According to r²SCAN, a Zn atom (neighbours O at 1.86 and 1.97 Å; H at 1.57 Å; nearest metal Ga at 2.99 Å; 1.57 Å from the defect) at an O vacancy holding one H (charge -1; as H on metal; the missing O was bonded to 1 In and 2 Zn; nearest metals In at 1.7 Å, Zn at 1.8 Å, Zn at 1.9 Å, Zn at 2.5 Å and Zn at 3.2 Å) in amorphous InGaZnO4 of low density (5.24 g/cm³) (remark: not checked against measurements; a learned potential made the glass; metals trap two of the electrons, and in HSE06 such forms are almost never as stable as charge +1; without the cell's charged background, about 0.2 eV higher per unit of positive charge; with the core hole its sign may differ) has a Zn 1s BE shift (initial state only) vs. mean Zn BE of the defect-free film of 0.93 eV and an initial-state Zn 1s core-level binding energy shift relative to the same atom in the defect-free structure of 0.73 eV.

At the r²SCAN level, a Zn atom (bonded to 3 O and 1 H; to 4 O without the defect; 1.82 Å from the defect) at an O vacancy holding one H (charge +1; as H on metal; the missing O was bonded to 1 In, 2 Ga and 1 Zn; nearest metals Ga at 1.8 Å, Zn at 1.9 Å, In at 2.6 Å, Ga at 2.9 Å and Ga at 3.3 Å) in a-InGaZnO (In:Ga:Zn = 1:3:6) (remark: not checked against measurements; a learned potential made the glass; includes a lasting rearrangement of the glass; without the cell's charged background, about 0.2 eV higher per unit of positive charge; with the core hole its sign may differ) shows a Zn 1s BE shift (initial state only) vs. mean Zn BE of the defect-free film of 0.69 eV and an initial-state Zn 1s core-level binding energy shift relative to the same atom in the defect-free structure of 0.58 eV.